DFT results

hybrid DFT (HSE06) predicts that CsHClF(010) surface [Ima2] (film 10.3 angstroms in thickness) has a calculated band gap of 6.32 eV.